First-principles data

alpha-quartz SiO2, +3% [0001] uniaxial strain by PW91 → m_e* 0.51 m0; vs experiment: SiO2 (amorphous): electron mass = 0.5 m_e (film, tunnelling effective mass, thermally grown thin oxide, Fowler-Nordheim tunnelling)
CuAlW2O8 [P2] by PBEsol (remark: doubtful) → m_e* 2.20 m0
tetragonal PbTiSr2O6 [P4/mmm, tetragonal] by PBE (remark: doubtful: the gap is so narrow that the bands may be inverted) → m_e* 0.19 m0
GeSi3O8 [Cmmm] by PBEsol → m_e* 0.43 m0
orthorhombic CdSeO4 [Cmcm, orthorhombic], under uniaxial strain of +2.25% in the [100] direction, other dimensions fixed by PBE → m_e* 0.36 m0
tetragonal AlGa2Sc2N5 [I4mm, tetragonal] by PBE → m_e* 0.23 m0
monoclinic In3P2As [Cc, monoclinic] by PBE → m_e* 0.03 m0
KSrHfBiO6 [F-43m], +2.25% biaxial strain in the (001) plane by LDA (remark: doubtful) → m_e* 0.35 m0
rhombohedral Mo2V2O11 [R-3m, rhombohedral], -1% [0001] uniaxial strain by PBE+D3(BJ) → m_e* 0.65 m0
B2AlAsSb2 [P3m1] by PBE → m_e* 0.32 m0
rhombohedral Li3SI [R3, rhombohedral] by r2SCAN+D4 → m_e* 0.35 m0
monoclinic ordered Sn0.25Si0.75O2 [P2/m, monoclinic], +0.75% [001] uniaxial strain by vdW-DF → m_e* 0.48 m0
orthorhombic Sn2HfSiO8 [Cmmm, orthorhombic] by PBEsol → m_e* 0.29 m0
beta-Si3N4 [P63/m, hexagonal], +2% equibiaxial strain in (10-10) by GFN1-xTB (tight binding) (remark: doubtful) → m_e* 1.37 m0; vs experiment: Si3N4 (amorphous): electron mass = 0.5 m_e (film, approximate value)
SnMgS2, two-dimensional crystal by GLLB-SC → m_e* 0.31 m0
KBiHf2O6 [Pmm2], -1.5% uniaxial strain along [100] by PBE → m_e* 1.25 m0
trigonal Mg2Ba2Li2O5 [P-3m1, trigonal] by PBEsol → m_e* 0.70 m0
monoclinic VTa3O10 [Pm, monoclinic] by PBE (remark: doubtful) → m_e* 1.63 m0
tetragonal SnCdO2 [P4mm, tetragonal] by LDA (VWN) → m_e* 0.36 m0
rhombohedral NbTaLiNaS6 [R3, rhombohedral] by PBE → m_e* 0.53 m0
AlGaO3 [Pnma], on the lattice of ScGaO3 by r²SCAN → m_e* 0.26 m0
TiO2 [Fm-3m], on the lattice of ZrO2 by PBEsol → m_e* 0.89 m0; vs experiment: unstrained TiO2 (anatase, I41/amd): electron mass = 1 m_e (single crystal)
monoclinic Zn2CdMgTe4 [Pm, monoclinic], -2.25% equibiaxial strain in (001) by PBE+D3 → m_e* 0.11 m0
HfSi3O8 [P2], -1.5% biaxial strain in the (001) plane by LDA → m_e* 0.87 m0
rhombohedral ordered AlP0.6As0.4 [R3m, rhombohedral] by PBEsol → m_e* 0.32 m0
orthorhombic Zr2SnCaO6 [Pmm2, orthorhombic] by WC (remark: doubtful: it relaxed to a cell whose proportions differ from the given one's by over 8%) → m_e* 0.81 m0
Sn2ZrGeS4Se4 [C2] by SCAN → m_e* 0.79 m0
monoclinic Cd2As3I [C2/c, monoclinic], +3% equibiaxial strain in (001) by PBE → m_e* 0.28 m0
GaB3N3As [Cm], at 3 GPa by LDA → m_e* 0.66 m0
double perovskite AgRb2SbBr6 by LAK → m_e* 0.29 m0
rhombohedral perovskite NbKO3, (0001) plane strained biaxially by +2%, remaining dimensions unchanged by PBEsol → m_e* 0.76 m0
monoclinic AgNa5F6 [P2/m, monoclinic] by PBEsol → m_e* 0.68 m0